formula; space group; case; functional; remark; result
CdHg2S2Se(010) surface; Cmc21, #36; film thickness 10.9 Å; SG4; -; electron affinity (EA) 4.7 eV
SrCaCr2O8; I-4m2, #119; -; SG4; -; direction-averaged hole mass m_h (harmonic mean) 5.298 m_0
stannite copper cadmium tin selenide; I-42m, #121; Cu-site W (W_Cu), 1 out of 8; GAM; -; calculated energy gap between occupied and unoccupied states 0.000 eV
Cu2Cr3SbS8; R-3m; -; PBEsol+DMFT; -; "largest persistent d-electron local moment in the paramagnet 2.972 μB; largest instantaneous d-shell magnetic moment 3.227 μB"
La4PSe2S; I4/mmm, #139; -; DFT (LDA); doubtful: it includes the strain energy of another functional's geometry; ΔE_mix vs. I4/mmm La4PSe3 and I4/mmm La4PS3 12.56 meV/atom
magnesium aluminum oxide spinel; Fd-3m, #227; O-site Se (Se_O), 1 out of 32; DFT (PBEsol); -; "calculated largest spacing between adjacent energy levels near the Fermi level 3.699 eV; calculated energy gap between occupied and unoccupied states 3.699 eV"
RuCoCuAl; F-43m; (110) surface, 6.1 Å film; DFT (PBEsol); doubtful: the cell's symmetry or starting geometry may have kept it from a lower structure; "⟨d_NN⟩ 2.456 Å; vertical distance between the film's topmost and bottommost nuclei 4.196 Å; min. internuclear distance 2.402 Å"
indium tantalate (InTaO4); C2/m, #12; Ta-site W (W_Ta), 1 out of 6; DFT (PBEsol); -; total spin magnetic moment of the cell 1 μB
PtPdCu6; P4/mmm, #123; -; HISS; -; N(E) within ~0.4 eV of E_F 0.217 states/eV per atom
CsCuCdSe2; C2/m, #12; neutral Cd-site vacancy (V_Cd), 30-site supercell; hybrid DFT (HSE06); -; "calculated largest spacing between adjacent energy levels near the Fermi level 1.875 eV; calculated energy gap between occupied and unoccupied states 1.875 eV"
La3YNi8; Cm, #8; neutral Ni-site vacancy (V_Ni) (site 4 of 4), 36-site supercell; DFT (PBEsol); -; N(E) within ~0.4 eV of E_F 0.680 states/eV per atom
Ga2SeS4; I4/m; -; SCAN; -; calculated bandgap 2.5 eV
zinc-blende GaP; F-43m; Ta substituting for Ga, 1 in 16; DFT (PBEsol); -; "total spin magnetic moment of the cell 2 μB; largest atomic spin magnetic moment 0.805 μB"
Zr2Se3Te; C2/m, #12; two-dimensional crystal, 1L; r²SCAN+D3(BJ); -; electron affinity (EA) 5.0 eV
FeRh4AuGa2; P4/mmm; neutral Rh-on-Ga antisite (next to 4 Fe and 8 Rh), 32-atom cell; DFT (PBEsol); doubtful; total spin magnetic moment of the cell 17.05 μB
BaSrZn2Sn2; P-3m1, #164; -; PET-OMAD-S (machine-learned potential); -; bulk modulus 38 GPa
Fe2Co3; -; slab model of the (0001) surface, film thickness ~8 Å, {111}-oriented with respect to the parent cubic axes; optB88-vdW; -; "N(E) within ~0.2 eV of E_F 0.885 states/eV per atom; spin polarization near E_F -69.88 %; largest atomic spin magnetic moment 2.704 μB"
TiGeO4(110) surface; C2/m, #12; film thickness 3.5 Å; PBEsol+U; -; electron affinity (EA) 4.3 eV
Au2SnSb; R-3m; (11-20) surface, 4.1 Å film; DFT (r2SCAN); -; specific surface energy 0.6 J m-2
Ca2LaInS4; P2/m, #10; -; DFT (PBEsol); -; V/N 25 Å³/atom
Si2Se; Cmcm, #63; two-dimensional crystal, 1L; DFT (LDA); -; electron affinity (EA) 4.7 eV
Pb4MgS3Se2; I4mm, #107; -; evGW@r²SCAN; -; calculated bandgap 1.3 eV
TaPt2Se3Te3; Cm, #8; -; DFT (PBEsol); -; bulk modulus 33 GPa
Fe4Ni5(100) surface; I4/mmm, #139; film thickness 15.0 Å; hybrid DFT (HSE06); -; net magnetic moment μ 1.8 Bohr magnetons per atom